DFT results

BaPtBiO6 (space group P312), +1% uniaxial strain along [11-20] | MS2 | density of states within about 0.2 eV of the Fermi level: 0.876 states/eV per atom